Compound; Space group; Functional; Result
Th₂RuCl₂; No. 166; r²SCAN+rVV10; "shortest Th–Ru distance 2.82 Å; shortest Th–Cl distance 3.01 Å"
C2H7ClN4O4S; P-1; r²SCAN+rVV10; "shortest H–N distance 1.01 Å; shortest C–N distance 1.31 Å; shortest O–Cl distance 1.43 Å; shortest C–S distance 1.68 Å"